Calculations on gaseous Si(SiH3)F3 (name: trifluoro(silyl)silane) with binary-encounter-Bethe (BEB) theory on Hartree-Fock orbitals with an ωB97M-V threshold (remark: this method missed its lab check) yield a peak total electron-impact ionization cross section of 8.60 Å².
Calculations on gaseous AlMe2Br (name: bromodimethylaluminium) with binary-encounter-Bethe (BEB) theory on G0W0 levels//ωB97X-D3(BJ) (remark: this method missed its lab check) yield a peak total electron-impact ionization cross section of 13.9 Å².
With binary-encounter-Bethe (BEB) theory on Hartree-Fock orbitals with an ωB97M-V threshold, we obtain for gaseous Cu(acac)(py) (name: (acetylacetonato)(pyridine)copper) (remark: not checked against measurements; its ionization threshold is unsure) a peak total electron-impact ionization cross section of 28.4 Å² and an electron energy at the peak of the ionization cross section of 88 eV.
Calculations on gaseous Ta(NtBu)Br3 (name: tribromo(tert-butylimido)tantalum) with binary-encounter-Bethe (BEB) theory on G0W0 levels//ωB97X-D3(BJ) (remark: not checked against measurements) yield a peak total electron-impact ionization cross section of 30.8 Å² and an electron energy at the peak of the ionization cross section of 67 eV.
Calculations on gaseous SiCl(NH2) (name: amidochlorosilicon) with binary-encounter-Bethe (BEB) theory on Hartree-Fock orbitals with an ωB97M-V threshold (remark: this method missed its lab check) yield a peak total electron-impact ionization cross section of 8.91 Å².
Calculations on gaseous P(SiH3) (name: (silyl)phosphorus) with binary-encounter-Bethe (BEB) theory on Hartree-Fock orbitals with an ωB97M-V threshold (remark: this method missed its lab check) yield a peak total electron-impact ionization cross section of 8.57 Å².
With binary-encounter-Bethe (BEB) theory on Hartree-Fock orbitals with an ωB97M-V threshold, we obtain for gaseous Ti(tBu)(OMe)3 (name: (tert-butyl)trimethoxotitanium) (remark: not checked against measurements) a peak total electron-impact ionization cross section of 26.7 Å² and an electron energy at the peak of the ionization cross section of 81 eV.
Calculations on gaseous Y(NEtMe)2(OH) (name: bis(ethylmethylamido)(hydroxo)yttrium) with binary-encounter-Bethe (BEB) theory on G0W0 levels//ωB97X-D3(BJ) (remark: not checked against measurements) yield a peak total electron-impact ionization cross section of 31.1 Å² and an electron energy at the peak of the ionization cross section of 73 eV.
With binary-encounter-Bethe (BEB) theory on G0W0 levels//ωB97X-D3(BJ), we obtain for gaseous HfCl(OMe) (name: chloro(methoxo)hafnium) (remark: not checked against measurements; the spin-orbit correction may lower a closed shell slightly too much) a peak total electron-impact ionization cross section of 13.7 Å² and an electron energy at the peak of the ionization cross section of 67 eV.
With binary-encounter-Bethe (BEB) theory on G0W0 levels//ωB97X-D3(BJ), we obtain for gaseous ZnF(acac) (name: (acetylacetonato)fluorozinc) (remark: this method missed its lab check) a peak total electron-impact ionization cross section of 18.2 Å².
With binary-encounter-Bethe (BEB) theory on G0W0 levels//ωB97X-D3(BJ), we obtain for gaseous TiH(iPr)3 (name: hydridotriisopropyltitanium) (remark: not checked against measurements) a peak total electron-impact ionization cross section of 32.7 Å² and an electron energy at the peak of the ionization cross section of 70 eV.
With binary-encounter-Bethe (BEB) theory on G0W0 levels//ωB97X-D3(BJ), we obtain for gaseous S(OiPr)2 (name: diisopropoxosulfur) (remark: this method missed its lab check) a peak total electron-impact ionization cross section of 24.4 Å².
With binary-encounter-Bethe (BEB) theory on Hartree-Fock orbitals with an ωB97M-V threshold, we obtain for gaseous GeH(OH)3 (name: trihydroxygermane) (remark: this method missed its lab check) a peak total electron-impact ionization cross section of 8.15 Å².
With binary-encounter-Bethe (BEB) theory on G0W0 levels//ωB97X-D3(BJ), we obtain for gaseous Ti(GeH3)Cl3 (name: trichloro(germyl)titanium) (remark: not checked against measurements) a peak total electron-impact ionization cross section of 18.3 Å² and an electron energy at the peak of the ionization cross section of 67 eV.
Calculations on gaseous ZrCl3(OMe) (name: trichloro(methoxo)zirconium) with binary-encounter-Bethe (BEB) theory on G0W0 levels//ωB97X-D3(BJ) (remark: not checked against measurements) yield a peak total electron-impact ionization cross section of 18.9 Å² and an electron energy at the peak of the ionization cross section of 74 eV.
With binary-encounter-Bethe (BEB) theory on G0W0 levels//ωB97X-D3(BJ), we obtain for gaseous ZnMeBr (name: bromo(methyl)zinc) (remark: this method missed its lab check) a peak total electron-impact ionization cross section of 10.4 Å².
Calculations on gaseous NCl3 (name: nitrogen trichloride) with binary-encounter-Bethe (BEB) theory on G0W0 levels//ωB97X-D3(BJ) (remark: this method missed its lab check) yield a peak total electron-impact ionization cross section of 11.8 Å².
With binary-encounter-Bethe (BEB) theory on Hartree-Fock orbitals with an ωB97M-V threshold, we obtain for gaseous Si(OMe)3(OEt) (name: ethoxytrimethoxysilane) (remark: this method missed its lab check) a peak total electron-impact ionization cross section of 21.3 Å².
Calculations on gaseous FeOCl (name: chlorooxoiron) with binary-encounter-Bethe (BEB) theory on G0W0 levels//ωB97X-D3(BJ) (remark: not checked against measurements; a ground state's spin is unsure) yield a peak total electron-impact ionization cross section of 8.18 Å² and an electron energy at the peak of the ionization cross section of 88 eV.
Calculations on gaseous CH2BrI (name: bromoiodomethane) with binary-encounter-Bethe (BEB) theory on G0W0 levels//ωB97X-D3(BJ) (remark: this method missed its lab check) yield a peak total electron-impact ionization cross section of 12.6 Å².
Calculations on gaseous C(OH) (name: hydroxocarbon) with binary-encounter-Bethe (BEB) theory on G0W0 levels//ωB97X-D3(BJ) (remark: this method missed its lab check) yield a peak total electron-impact ionization cross section of 3.87 Å².
With binary-encounter-Bethe (BEB) theory on G0W0 levels//ωB97X-D3(BJ), we obtain for gaseous PtF3 (name: platinum trifluoride) (remark: not checked against measurements) a peak total electron-impact ionization cross section of 9.15 Å² and an electron energy at the peak of the ionization cross section of 104 eV.
With binary-encounter-Bethe (BEB) theory on G0W0 levels//ωB97X-D3(BJ), we obtain for gaseous MoCl3(NCMe) (name: (acetonitrile)trichloromolybdenum) (remark: not checked against measurements) a peak total electron-impact ionization cross section of 23.2 Å² and an electron energy at the peak of the ionization cross section of 69 eV.
Calculations on gaseous SeI (name: selenium monoiodide) with binary-encounter-Bethe (BEB) theory on G0W0 levels//ωB97X-D3(BJ) (remark: this method missed its lab check) yield a peak total electron-impact ionization cross section of 10.2 Å².